Calculated properties

bare (110)-oriented NiAl surface, ordered monolayer of the carboxylic acid C7H6O2 (R-COOH → RCOO* + ½ H2, R = phenyl), 3.46 molecules per nm², 2 per cell by rev-vdW-DF2 -> mean number of bonds to the surface 2 per molecule, mean bond length from the molecule's O to the surface's Al 1.89 Å